Calculated properties

When the (010) surface of Ba2Sb3 (space group P2_1/c, #14) (outermost layer Sb, subsurface Sb (out of BaSb), Ba (out of BaSb) and Sb) is calculated with r2SCAN+rVV10, the calculated gap at face is 0.24 eV.
When the (112) surface of Mg2BaF6 (space group P4/mmm, #123) (outermost layer Mg, subsurface 2 F) is calculated with r²SCAN, the calculated gap at face is 6.91 eV.